Calculated properties

1. the aqueous conversion of [MoO(C6H5O7)(H2O)2] (distorted octahedral, doublet, ligand bound by 1 alcohol O and 2 carboxyl O, protonated at carboxyl O) to [MoO(C6H6O7)(OH)(H2O)] (octahedral, doublet, ligand bound by 1 alcohol OH and 2 carboxyl O, protonated at carboxyl O and coordinated alcohol O), balanced by liquid water; ligand, in any protonation state: citrate: r2SCAN-D4/SMD//B3LYP-D4 with no outer waters (remark: not checked against measurements) standard-state Gibbs free energy change (25 °C) -0.2 kJ mol⁻¹